a mean-field microkinetic model on RPBE//rev-vdW-DF2 (worse than guessing on published processes) run on thermal TiSi2 ALD on Si-terminated C49-TiSi2(021) (a < c < b) using TiCl4/Si2H6 cycles, doses: 10 Pa for 2 s then 100 Pa for 10 s, with 5 s purges (remark: this model missed its lab check; some by-products' volatility is assumed; no growth of TiSi2; that may be false, as this functional puts deposition too far uphill) finished: net Si atom uptake per ALD cycle at 300 °C = 0.0071 atoms/nm², net Ti atom uptake per ALD cycle at 300 °C = 0.00 atoms/nm²
transition-state theory with Eckart tunneling on PW6B95-D3(BJ)//ωB97X-D3(BJ) run on the gas-phase protolysis CrO2Cl2 + H2O2 → CrO2(OOH)Cl + HCl (remark: the same calculation in ωB97M-V missed its lab check on rates) finished: decadic logarithm of the reaction rate constant in cm³ per molecule per second at 100 °C in the high-pressure limit = -25.4, decadic logarithm of the reaction rate constant in cm³ per molecule per second at 200 °C in the high-pressure limit = -23.1, decadic logarithm of the reaction rate constant in cm³ per molecule per second at 300 °C in the high-pressure limit = -21.6, decadic logarithm of the reaction rate constant in cm³ per molecule per second at 400 °C in the high-pressure limit = -20.6
r2SCAN+rVV10 run on amorphous InGaZnO4 surface carrying 6.9 × 10¹⁴ OH/cm², band of the Si-H stretch of SiH2 bonded to two O (the lower in wavenumber of 2 such; one mode per cell) at the reacting site after the step O-H* + O-SiH2(NHtBu)* → (O)2SiH2* + tBuNH2 (earlier: SiH2(NHtBu)2 binds at O-H and loses NHtBu as tBuNH2), in-plane cell area of 1.2 nm² (remark: one small patch, and a learned potential made the glass; the product may have lower forms) finished: mean length of the bonds involved in the stretch = 1.499 Å, bond-parallel Cartesian force constant k∥ between the two bonded atoms = 14.5 eV/Å²
RPBE run on 5-atom Nb cluster on the bare ZrN(100) surface, minimum-energy configuration found, non-reacted with the surface (remark: the same calculation in r2SCAN+rVV10 missed its lab check; the program warned about an electronic state) finished: energy to remove one atom from the cluster as an isolated adatom = 1.22 eV